HSE06 hybrid DFT gives Na3GaTeO6 (C2) a calculated VBM–CBM gap of 4.49 eV.
HSE06 hybrid DFT predicts that zinc oxide (P4_2/mnm, tetragonal) has a calculated VBM–CBM gap of 2.54 eV. As measured, ZnO (phase not stated) has a band gap of 3.2 eV (probably optical gap).
HSE06 hybrid DFT gives Cu2CdHfTe4 (P-42m) a calculated VBM–CBM gap of 2.27 eV.
GW (G0W0 from r2SCAN) gives KAcF4 (I4_1/amd, tetragonal) a calculated VBM–CBM gap of 10.44 eV.
HSE06 hybrid DFT predicts that KCu2IBr2 (P-4m2, tetragonal) has a calculated VBM–CBM gap of 2.69 eV.
DFT (PBE) predicts that BaMnPdAs2 (P4/mmm, tetragonal) has a calculated VBM–CBM gap of 0.00 eV.
HSE06 hybrid DFT gives potassium hexafluorotantalate (R-3, rhombohedral) a calculated VBM–CBM gap of 8.55 eV.
HSE06 hybrid DFT predicts that W3Se2Br12 (P-1, triclinic) has a calculated VBM–CBM gap of 0.95 eV.